Calculated properties

## Ba1 Te3 (P-42_1m)
PBEsol results
remark: doubtful: the cells may differ in a second way, such as a distortion that only some of them made, so their differences needn't come from the stated change
calculated bandgap energy: 0.63 eV